Computed values

When an In atom (with a share of the trapped electrons; neighbours O at 2.11, 2.12 and 2.20 Å; nearest metal Zn at 3.06 Å; 1.71 Å from the defect) at an O vacancy with one H 2.7 Å away (charge -1; as H on metal; the missing O was bonded to 2 In and 2 Zn; the metals nearest to the vacant site are In at 1.7 Å, Zn at 1.9 Å, In at 2.0 Å, Zn at 2.7 Å and Ga at 3.6 Å) in amorphous phase of In-Ga-Zn-O with 5:1:6 cation stoichiometry is calculated with r2SCAN (remark: not checked against measurements; a learned potential made the glass; it may ionize in a larger cell; metals trap two of the electrons, and in HSE06 such forms are almost never as stable as charge +1; without the cell's charged background, about 0.2 eV higher per unit of positive charge; with the core hole its sign may differ), the initial-state In 1s binding-energy shift (relative to its element's mean in the defect-free film) is -0.17 eV and the initial-state In 1s binding-energy shift (relative to the same atom without the defect) is -0.08 eV.

We ran r2SCAN on an In atom (with a share of the trapped electrons; neighbours O at 2.08, 2.09 and 2.17 Å; nearest metal In at 3.04 Å; 1.5 Å from the defect) at an O vacancy (charge 0; the missing O was bonded to 2 In and 2 Zn; nearest metals In at 1.5 Å, In at 2.0 Å, Zn at 2.5 Å, Zn at 2.9 Å and Zn at 3.0 Å) in amorphous indium zinc oxide with an atomic In:Zn ratio of 1:3 (remark: not checked against measurements; a learned potential made the glass; includes a lasting rearrangement of the glass; with the core hole its sign may differ) and found that its initial-state In 1s binding-energy shift (relative to its element's mean in the defect-free film) is 0.01 eV and its initial-state In 1s binding-energy shift (relative to the same atom without the defect) is 0.36 eV.

We ran r2SCAN on an In atom (bonded to 6 O; 2.78 Å from the defect) at interstitial H (charge +1; as a hydroxyl; nearest metals Ga at 2.3 Å, Ga at 2.4 Å, In at 2.8 Å, Ga at 3.0 Å and Ga at 3.0 Å) in amorphous indium gallium oxide with an atomic In:Ga ratio of 1:2 (remark: not checked against measurements; a learned potential made the glass; without the cell's charged background, about 0.2 eV higher per unit of positive charge; with the core hole its sign may differ) and found that its initial-state In 1s binding-energy shift (relative to its element's mean in the defect-free film) is 0.06 eV and its initial-state In 1s binding-energy shift (relative to the same atom without the defect) is 0.45 eV.

When an In atom (bonded to 5 O; 2.93 Å from the defect) at an O vacancy holding two H (charge +2; as one H on metal and a hydroxyl; the missing O was bonded to 3 In and 1 Zn; nearest metals Zn at 1.8 Å, In at 2.2 Å, In at 2.3 Å, In at 2.8 Å and In at 3.0 Å) in amorphous In-Zn oxide (In:Zn = 1:1) is calculated with r2SCAN (remark: not checked against measurements; a learned potential made the glass; without the cell's charged background, about 0.2 eV higher per unit of positive charge; with the core hole its sign may differ), the initial-state In 1s binding-energy shift (relative to its element's mean in the defect-free film) is -0.01 eV and the initial-state In 1s binding-energy shift (relative to the same atom without the defect) is 0.12 eV.

We ran r2SCAN on an In atom (bonded to 5 O; 3.92 Å from the defect) at interstitial H (charge +1; as a hydroxyl; nearest metals In at 2.6 Å, In at 2.6 Å, In at 2.9 Å, In at 3.4 Å and In at 3.5 Å) in amorphous indium zinc oxide with an atomic In:Zn ratio of 2:1 (remark: not checked against measurements; a learned potential made the glass; without the cell's charged background, about 0.2 eV higher per unit of positive charge; with the core hole its sign may differ) and found that its initial-state In 1s binding-energy shift (relative to its element's mean in the defect-free film) is 0.18 eV and its initial-state In 1s binding-energy shift (relative to the same atom without the defect) is 0.09 eV.

We ran r2SCAN on an In atom (bonded to 5 O; 2.32 Å from the defect) at an O vacancy (charge +2; the missing O was bonded to 4 In; nearest metals In at 2.3 Å, In at 2.3 Å, In at 2.5 Å, In at 2.7 Å and Ga at 3.8 Å) in amorphous indium gallium oxide with an atomic In:Ga ratio of 2:1 (remark: not checked against measurements; a learned potential made the glass; without the cell's charged background, about 0.2 eV higher per unit of positive charge; with the core hole its sign may differ) and found that its initial-state In 1s binding-energy shift (relative to its element's mean in the defect-free film) is 0.69 eV and its initial-state In 1s binding-energy shift (relative to the same atom without the defect) is 0.67 eV.

When an In atom (neighbours O at 2.08, 2.10, 2.18 and 2.20 Å; H at 1.76 Å; nearest metal Ga at 2.98 Å; 1.76 Å from the defect) at interstitial H (charge -1; as H on metal; nearest metals In at 1.8 Å, Ga at 2.5 Å, Ga at 2.7 Å, Ga at 2.9 Å and Ga at 3.0 Å) in amorphous indium gallium oxide with an atomic In:Ga ratio of 1:5 is calculated with r2SCAN (remark: not checked against measurements; a learned potential made the glass; usually not the lowest form at this charge; without the cell's charged background, about 0.2 eV higher per unit of positive charge; with the core hole its sign may differ), the initial-state In 1s binding-energy shift (relative to its element's mean in the defect-free film) is -0.48 eV and the initial-state In 1s binding-energy shift (relative to the same atom without the defect) is -0.80 eV.

We ran r2SCAN on an In atom (bonded to 5 O; 2.63 Å from the defect) at interstitial H (charge +1; as a hydroxyl; nearest metals Zn at 2.3 Å, In at 2.4 Å, In at 2.4 Å, In at 2.6 Å and In at 3.7 Å) in amorphous indium zinc oxide with an atomic In:Zn ratio of 5:1 (remark: not checked against measurements; a learned potential made the glass; without the cell's charged background, about 0.2 eV higher per unit of positive charge; with the core hole its sign may differ) and found that its initial-state In 1s binding-energy shift (relative to its element's mean in the defect-free film) is 0.23 eV and its initial-state In 1s binding-energy shift (relative to the same atom without the defect) is 0.26 eV.

We ran r2SCAN on an In atom (with a share of the trapped electrons; neighbours O at 2.16, 2.21 and 2.30 Å; nearest metal Ga at 2.99 Å; 3.71 Å from the defect) at interstitial H (charge -1; as a hydroxyl; nearest metals Ga at 2.4 Å, Ga at 2.7 Å, In at 2.8 Å, In at 3.0 Å and Ga at 3.1 Å) in amorphous phase of In-Ga-Zn-O with 1:4:1 cation stoichiometry (remark: not checked against measurements; a learned potential made the glass; metals trap two of the electrons, and in HSE06 such forms are almost never as stable as charge +1; without the cell's charged background, about 0.2 eV higher per unit of positive charge; with the core hole its sign may differ) and found that its initial-state In 1s binding-energy shift (relative to its element's mean in the defect-free film) is -0.21 eV and its initial-state In 1s binding-energy shift (relative to the same atom without the defect) is -0.65 eV.

We ran r2SCAN on an In atom (bonded to 5 O; 2.50 Å from the defect) at interstitial H (charge -1; as a hydroxyl; nearest metals Zn at 2.4 Å, In at 2.5 Å, In at 2.5 Å, Ga at 2.7 Å and Ga at 2.7 Å) in amorphous In-Ga-Zn oxide (In:Ga:Zn = 2:3:1) (remark: not checked against measurements; a learned potential made the glass; metals trap two of the electrons, and in HSE06 such forms are almost never as stable as charge +1; without the cell's charged background, about 0.2 eV higher per unit of positive charge; with the core hole its sign may differ) and found that its initial-state In 1s binding-energy shift (relative to its element's mean in the defect-free film) is 0.20 eV and its initial-state In 1s binding-energy shift (relative to the same atom without the defect) is 0.08 eV.

When an In atom (bonded to 5 O; 2.86 Å from the defect) at interstitial H (charge -1; as a hydroxyl; nearest metals Ga at 2.5 Å, In at 2.7 Å, In at 2.9 Å, In at 2.9 Å and In at 2.9 Å) in amorphous phase of In-Ga-Zn-O with 10:1:1 cation stoichiometry is calculated with r2SCAN (remark: not checked against measurements; a learned potential made the glass; metals trap two of the electrons, and in HSE06 such forms are almost never as stable as charge +1; without the cell's charged background, about 0.2 eV higher per unit of positive charge; with the core hole its sign may differ), the initial-state In 1s binding-energy shift (relative to its element's mean in the defect-free film) is -0.02 eV and the initial-state In 1s binding-energy shift (relative to the same atom without the defect) is 0.15 eV.

When an In atom (bonded to 5 O; 3.66 Å from the defect) at an O vacancy with one H 4.3 Å away (charge +1; as H on metal; the missing O was bonded to 3 Ga and 1 Zn; the metals nearest to the vacant site are Ga at 2.1 Å, Zn at 2.2 Å, Ga at 2.4 Å, Ga at 2.5 Å and Ga at 3.1 Å) in a-InGaZnO4 at a low density of 5.53 g/cm³ is calculated with r2SCAN (remark: not checked against measurements; a learned potential made the glass; the structure isn't a minimum in HSE06; without the cell's charged background, about 0.2 eV higher per unit of positive charge; with the core hole its sign may differ), the initial-state In 1s binding-energy shift (relative to its element's mean in the defect-free film) is 0.34 eV and the initial-state In 1s binding-energy shift (relative to the same atom without the defect) is 0.43 eV.